Calculations on the reaction Ru(tmm)(CO)3 → Ru(tmm)(CO)2* + CO (Ru(tmm)(CO)3 = tricarbonyl(trimethylenemethane)ruthenium) on low-cristobalite SiO2(101) carrying 4.9 single (non-geminal) silanols per nm² (1.63 nm² cell) with rev-vdW-DF2//r2SCAN+rVV10 (remark: not checked against measurements) yield an adsorbed-product state energy with respect to the isolated reactants of 0.97 eV, a ΔE_rxn (separated reactants → separated products) of 1.00 eV and a byproduct desorption energy, E_des of 0.03 eV.
With ωB97M-V//r2SCAN+rVV10, we obtain for the reaction O-H* + Hf(NMe2)4 → O-Hf(NMe2)3* + HNMe2 (Hf(NMe2)4 = tetrakis(dimethylamido)hafnium) at a full inhibitor layer of 1-hexyne (bound by BuCCH + OH* → C6H9* + H2O; 5.0 per nm²), less one molecule per cell, on amorphous HfO2 surface bearing 6.7 OH groups per nm² (1.19 nm² cell) (remark: not checked against measurements; a surface atom is drawn up, over an unknown barrier; one patch of a glass that a learned potential made) an adsorbed-product state energy with respect to the isolated reactants of -0.43 eV.
Calculations on the reaction Ru(chd)(CO)2* + H2 → Ru(chd)(CO)(H2)* + CO on TiN(111), with a full layer of O in the places of the next N, and H on one O in three, carrying the product of Ru(chd)(CO)3 → Ru(chd)(CO)2* + CO (0.93 nm² cell) with r2SCAN+rVV10 (remark: not checked against measurements) yield an adsorbed-product state energy with respect to the isolated reactants of 1.23 eV, a ΔE_rxn (separated reactants → separated products) of 1.50 eV and a byproduct desorption energy, E_des of 0.27 eV.
With optB88-vdW//r2SCAN+rVV10, we obtain for the reaction [C4H9S]* + AlH3(NMe3) → H* + [C4H9S]AlH2(NMe3) (AlH3(NMe3) = trihydrido(trimethylamine)aluminium) at a full inhibitor layer of butanethiol (bound by BuSH → C4H9S* + ½ H2; 5.7 per nm²) on bare Ru(0001) surface (1.57 nm² cell) (remark: not checked against measurements; other bonds change too) an adsorbed-product state energy with respect to the isolated reactants of 1.05 eV and a ΔE_rxn (separated reactants → separated products) of 1.03 eV.